Task: estimate the DFT-r2SCAN result for Cu2Ga8Ni (#12).
Answer: nearest-neighbour Ni–Ga distance 2.40 angstrom and nearest-neighbour Cu–Ga distance 2.52 angstrom

Q: What does DFT-r2SCAN give for CInNiRh2 (#123)?
A: The nearest-neighbour Ni–C distance is 1.94 angstrom, the nearest-neighbour Rh–C distance is 2.04 angstrom and the nearest-neighbour Rh–In distance is 2.82 angstrom.

Task: estimate the r2SCAN+rVV10 result for BaGaLaS4 (#11).
Answer: nearest-neighbour Ga–S distance 2.25 angstrom, nearest-neighbour La–S distance 2.90 angstrom and nearest-neighbour Ba–S distance 3.09 angstrom

Q: What does DFT-r2SCAN give for Ca4RuGa (C2/c)?
A: The smallest ruthenium–ruthenium separation d_min is 2.68 angstrom, the nearest-neighbour Ca–Ru distance is 2.97 angstrom and the nearest-neighbour Ca–Ga distance is 3.17 angstrom.

Q: What does DFT-r2SCAN give for PdSb2Sm (#129)?
A: The nearest-neighbour Pd–Sb distance is 2.69 angstrom, the smallest antimony–antimony separation d_min is 3.15 angstrom and the nearest-neighbour Sm–Sb distance is 3.28 angstrom.

Task: estimate the DFT-r2SCAN result for Ba3Mg7Zn4 (#12).
Answer: nearest-neighbour Mg–Zn distance 2.85 angstrom and nearest-neighbour Ba–Zn distance 3.39 angstrom

Task: estimate the r2SCAN+rVV10 result for AsLaO3 (#166).
Answer: nearest-neighbour As–O distance 1.79 angstrom and nearest-neighbour La–O distance 2.30 angstrom

Q: What does r2SCAN+rVV10 give for BiSbU (#129)?
A: The smallest bismuth–bismuth separation d_min is 3.12 angstrom and the nearest-neighbour U–Sb distance is 3.15 angstrom.

Q: What does r2SCAN+rVV10 give for Ag2BaSeSiTe3 (#8)?
A: The nearest-neighbour Si–Se distance is 2.27 angstrom, the nearest-neighbour Si–Te distance is 2.51 angstrom, the nearest-neighbour Ag–Se distance is 2.77 angstrom and the nearest-neighbour Ba–Se distance is 3.43 angstrom.

Task: estimate the r2SCAN+rVV10 result for As2BaPd2Sr (#164).
Answer: nearest-neighbour Pd–As distance 2.49 angstrom, nearest-neighbour Sr–Pd distance 3.31 angstrom and nearest-neighbour Ba–As distance 3.44 angstrom

Q: What does DFT-r2SCAN give for Al3Fe4Nb (#123)?
A: The nearest-neighbour Fe–Al distance is 2.54 angstrom and the nearest-neighbour Nb–Fe distance is 2.59 angstrom.

Q: What does r2SCAN+rVV10 give for EuPbTe2 (#123)?
A: The nearest-neighbour Eu–Te distance is 3.26 angstrom and the nearest-neighbour Pb–Te distance is 3.26 angstrom.